First-principles data

Q: What does DD-PBE0 on HSE06 geometries give for Mg on C's site next to O on C's site in C (Fd-3m) (charge +2, spin 1, about C3v symmetry, nucleus: C with 3 C at 1.48 to 1.49 Å and 1 Mg at 1.87 Å, with the most spin, mean of 3 alike)?
A: The A_iso(¹³C) is 26.5 MHz, the dipolar ¹³C hyperfine coupling constant T (A∥ = a_iso + 2T) is 24.0 MHz and the spin density integrated over the atom's Voronoi cell is 0.388 electrons.

Task: estimate the PBEsol result for fcc Ir asymmetric Σ75 grain boundary (3 -4 0)/(2 -11 10) (52.2°) with interstitial C (MLIP stability rank 145/160 (rank 1 most stable), solute coverage 0.9 atoms/nm²) (remark: not checked against measurements; it moved off that site as it relaxed).
Answer: solute segregation energy with respect to the most stable solute site in bulk Ir (negative for attraction) -1.19 eV

Task: estimate the LAK on r2SCAN geometries result for an O atom (bonded to 4 In at 2.13 to 2.41 Å) in amorphous In2O3 (defect-free, quenched sample 6) (remark: such values missed their lab check; a learned potential made the glass).
Answer: nuclear quadrupole coupling constant C_Q of ¹⁷O 2.50 MHz

Task: estimate the r2SCAN+rVV10 result for wurtzite-type ZnO containing Sn at 2.08% of cation sites and charge-balancing cation vacancies at 2.08% of cation sites (zero stress, single Zn46SnO48 SQS, lowest-energy unconstrained switching path found, 48 f.u. reversed) (remark: not checked against measurements).
Answer: barrier height for polarization switching 55.4 meV per formula unit

Task: estimate the HSE06+D3(BJ)//r2SCAN+rVV10 result for a 4-atom In cluster on Si(111), with one CH3 on each top Si atom (unreacted with the surface) (remark: the same calculation in r2SCAN+rVV10 missed its lab check).
Answer: heaped or upright minus flat-lying energy difference 0.33 eV

Q: What does transition-state theory on HSE06-D3(BJ)//r2SCAN+rVV10 give for the reaction GeH4(g) → GeH3* + H* (dissociative adsorption; GeH3 goes to the In atom and H to the P atom) at the two atoms of one dimer (bare In and bare P) on clean InP(001)-2×4 with mixed dimers (2.77 nm² cell) (remark: r2SCAN+rVV10 missed its lab check on barriers)?
A: The log10(r/s⁻¹) per free site from the gas at 1 Torr and 400 °C is -0.7, the log10(r/s⁻¹) per free site from the gas at 1 Torr and 550 °C is 0.3, the log10(r/s⁻¹) per free site from the gas at 1 Torr and 700 °C is 1.0, the log10 of the rate constant (s⁻¹) for reaction from the adsorbed state at 400 °C is 5.2, the log10 of the rate constant (s⁻¹) for reaction from the adsorbed state at 550 °C is 6.5 and the log10 of the rate constant (s⁻¹) for reaction from the adsorbed state at 700 °C is 7.5.

Task: estimate the PBEsol on r2SCAN geometries result for Ge(B) in zirconium diboride (P6/mmm) (remark: not checked against measurements; may not be converged with the cell's size).
Answer: solution energy of Ge relative to bulk Ge and bulk B 3.10 eV

Q: What does rev-vdW-DF2 give for the band of the antisymmetric Hf-Cl stretch of Cl bonded to Hf (one mode per cell) at the reacting site before the step O-HfCl3* + tBuOH → O-HfCl2(OtBu)* + HCl (earlier: HfCl4 binds at O-H and loses Cl as HCl) on hydroxylated α-cristobalite SiO2(101) (single silanols, 4.9 OH/nm²) (1.6 nm² surface cell) (remark: such values missed their lab check in r2SCAN+rVV10; less sure, as it couples to atoms that were held)?
A: The harmonic vibrational frequency is 348 1/cm.

Task: estimate the RPBE+D4 result for diffusion of the interstitial H in bulk Al3Sc (remark: the same calculation in r2SCAN missed its lab check).
Answer: migration energy barrier 0.20 eV

Q: What does r2SCAN+rVV10 give for the reaction GaMe3 → GaMe2* + Me* (dissociative adsorption) on bare Co(0001) (0.84 nm² cell) (remark: not checked against measurements)?
A: The adsorption energy prior to reaction, negative for binding is -1.21 eV, the ΔE_rxn from the separated reactants to the product is -2.00 eV and the reaction energy ΔE, separated reactants → product, at the most favorable site found is -2.12 eV.

Task: estimate the RPBE on rescaled r2SCAN geometries result for a pair of substitutional ruthenium (replacing molybdenum) and interstitial carbon atoms in molybdenum (Im-3m) (supercell with 108 lattice sites) (remark: not checked against measurements; only an order of magnitude, with no vibrational entropy).
Answer: log₁₀ Keq for the pairing reaction X + Y ⇌ XY at 100 °C (dilute limit, concentrations normalized per host atom) 6.0 and log₁₀ Keq for the pairing reaction X + Y ⇌ XY at 400 °C (dilute limit, concentrations normalized per host atom) 3.5

Task: estimate the HSE06 result for O interstitial near the amorphous HfO2/amorphous InGaZnO4 interface (d = 6.9 Å from interface 2 (a-InGaZnO4 side), In_1O_1Zn_1 neighbour shell at q = 0, Ga_1Zn_3 at q = -2) (remark: one site in one model; the defect moves or rebonds away from this site; its depth differs with its charge).
Answer: M_tot (spin) for charge state -2 0.00 μB, nearest-neighbor distance of the O atom, to Ga, charge state -2 1.926 Å and IAO charge of the O atom, charge state -2 -1.12 e